{"compound": "(H3O)2ZrF6", "space_group": "C2/c", "method": "r2SCAN+rVV10", "F 2p electron count per atom (filled states)": 5.6, "F 2p-band center vs. VBM (occupied states) [eV]": -1.43}
{"compound": "YMg14Hf", "space_group": "Amm2", "method": "r2SCAN", "density of states at the Fermi energy [per eV per atom]": 0.53}